Compound & Symmetry & Case & Theory & Remark & Result \\
\hline
Au2Bi3 & P63/mmc & - & rev-vdW-DF2 & doubtful & DOS within ~0.2 eV of E_F 0.462 states/eV per atom \\
tetragonal Sr₄Sb₂N & I4/mmm & (100) surface, 7.5 Å thick & r²SCAN & - & DOS within ~0.2 eV of E_F 0.713 states/eV per atom \\
tetragonal Mn₂Fe₃Pd₃Ni₂ & P4mm & - & HSEsol & not the ground state & DOS within ~0.2 eV of E_F 0.348 states/eV per atom; spin polarization near the Fermi level -41.05 %; maximum local spin moment 4.308 μB \\
tetragonal TiNb₂Mo₃ & P4/mmm & (110) surface, 4.5 Å thick & PBEsol & - & DOS within ~0.2 eV of E_F 1.513 states/eV per atom \\
Ca3Mg2Al & - & (110) film, about 11 Å thick & TM & - & DOS within ~0.2 eV of E_F 0.832 states/eV per atom \\
orthorhombic CoPTe & Pmn2₁ & - & BEEF-vdW & - & DOS within ~0.2 eV of E_F 0.221 states/eV per atom \\
MgCo2B2 & I4/mmm & (100) surface, 3.4 Å film & LDA & - & DOS within ~0.2 eV of E_F 0.743 states/eV per atom \\
GdTe3 & Cmcm & sheet, 2 layers & r2SCAN+D3(BJ) & doubtful & DOS within ~0.2 eV of E_F 0.233 states/eV per atom; spin polarization near the Fermi level 1.26 % \\
cubic CoPtZn₂ & Fm3̄m & (110) surface, 4.2 Å thick & HSE06 & - & DOS within ~0.2 eV of E_F 0.292 states/eV per atom; spin polarization near the Fermi level 4.88 %; maximum local spin moment 1.997 μB \\
tetragonal Pd₄Si & P4/nbm & (100) surface, 11.0 Å thick & HISS & - & DOS within ~0.2 eV of E_F 0.265 states/eV per atom \\
tetragonal LaSc₅Rh₄ & P4/mmm & - & optB88-vdW & doubtful & DOS within ~0.2 eV of E_F 0.648 states/eV per atom \\
orthorhombic Cs₂PdAuO₄ & Amm2 & (010) surface, 5.2 Å thick & r2SCAN+D3(BJ) & - & DOS within ~0.2 eV of E_F 0.724 states/eV per atom \\